Simulation summary

crystal	system	theory	remark	result
surface decomposition of CH2OH* to HCHO* + H* on the Si termination of CoSi2(111)	-	optB88-vdW//rev-vdW-DF2	the same calculation in rev-vdW-DF2 missed its lab check	ETS − EIS, with the adsorbed reactant as initial state 0.89 eV
the reaction CCCC* → 2 C2* on Mo(110)	-	optB88-vdW//rev-vdW-DF2	the same calculation in rev-vdW-DF2 missed its lab check	ETS − EIS, with the adsorbed reactant as initial state 0.54 eV
the reaction CH3CHCH2* → CH2CHCH2* + H* on Co(0001)	-	optB88-vdW//rev-vdW-DF2	the same calculation in rev-vdW-DF2 missed its lab check	ETS − EIS, with the adsorbed reactant as initial state 0.60 eV; Ea,app (from the gas-phase reactant) -0.46 eV
the reaction cyclo[CH(SiI3)CHCHCHCH]* → cyclo[CH(SiI2)CHCHCHCH]* + I* on Ni-terminated δ-Ni2Si(100) (axes b < a < c)	-	optB88-vdW//rev-vdW-DF2	the same calculation in rev-vdW-DF2 missed its lab check	ETS − EIS, with the adsorbed reactant as initial state 0.06 eV; Ea,app (from the gas-phase reactant) -2.57 eV
SiFI2(ads) → SiFI(ads) + I(ads) on Si-terminated IrSi(011) (axes b < a < c)	-	r2SCAN+rVV10//rev-vdW-DF2	the same calculation in rev-vdW-DF2 missed its lab check; the saddle has no imaginary mode on a rigid slab	ETS − EIS, with the adsorbed reactant as initial state 0.12 eV
CNH* dissociation to CN* + H* over Si-terminated TiSi(210) (lattice constants b < c < a)	-	rev-vdW-DF2	this method missed its lab check	ETS − EIS, with the adsorbed reactant as initial state 1.05 eV
reaction W(Cp)* → W(cyclo[CCHCHCHCH])* + H* on W(110)	-	RPBE//rev-vdW-DF2	-	ETS − EIS, with the adsorbed reactant as initial state 0.93 eV
the reaction RhO(chd)* → RhO* + chd* on Rh(211)	chd: 1,3-cyclohexadiene	rev-vdW-DF2	this method missed its lab check; the barrier may be too low, as DFT didn't follow the whole path	ETS − EIS, with the adsorbed reactant as initial state 0.12 eV
elementary step *SiCl2I → *SiCl2 + *I on the Si/Ti-terminated (131) facet of TiSi2 (C54 structure, a < b < c)	-	RPBE//rev-vdW-DF2	-	ETS − EIS, with the adsorbed reactant as initial state 0.47 eV
reaction Al(hfac)(CH3)* → Al(hfac)* + CH3* on Ru(0001)	hfac: hexafluoroacetylacetonate	RPBE//rev-vdW-DF2	-	ETS − EIS, with the adsorbed reactant as initial state 1.15 eV
loss of one H atom from adsorbed CH3CH2OH to the Cu(111) surface, leaving CH2CH2OH* and H*	-	optB88-vdW//rev-vdW-DF2	the same calculation in rev-vdW-DF2 missed its lab check	ETS − EIS, with the adsorbed reactant as initial state 1.54 eV; Ea,app (from the gas-phase reactant) 0.99 eV
the reaction SiBrI* → SiBr* + I* on Si-terminated NbSi2(10-12)	-	r2SCAN+rVV10//rev-vdW-DF2	the same calculation in rev-vdW-DF2 missed its lab check; the saddle has no imaginary mode on a rigid slab; the surface itself rearranges; the top lies below the separated reactants or products	ETS − EIS, with the adsorbed reactant as initial state -0.16 eV
surface decomposition of CO2* to CO* + O* on the Si termination of Mo5Si3(110)	-	r2SCAN+rVV10//rev-vdW-DF2	the same calculation in rev-vdW-DF2 missed its lab check	ETS − EIS, with the adsorbed reactant as initial state 0.59 eV; Ea,app (from the gas-phase reactant) -0.12 eV
reaction Ti(N(CH3)2)2(NH2)(Cp)* → Ti(N(CH3)2)(NH2)(Cp)* + N(CH3)2* on N/Ti-terminated TiN(100)	-	RPBE//rev-vdW-DF2	the barrier may be too low, as DFT didn't follow the whole path	ETS − EIS, with the adsorbed reactant as initial state 0.38 eV
reaction Co(EtCp)2* → Co(cyclo[C(CHCH3)CHCHCHCH])(EtCp)* + H* on Al/Co-terminated CoAl(110) precovered with 1.9 CH3CH(CH2)CH3 per nm²	simulation cell of 1.6 nm² in the surface plane	rev-vdW-DF2	this method missed its lab check on clean surfaces' barriers; the program warned about an electronic state	ETS − EIS, with the adsorbed reactant as initial state 0.76 eV; TS energy shift, covered minus clean surface, gas-referenced 0.33 eV
surface dissociation step NiHCl* + * → NiCl* + H* on Al/Ni-terminated NiAl(110)	-	rev-vdW-DF2	this method missed its lab check	ETS − EIS, with the adsorbed reactant as initial state 0.31 eV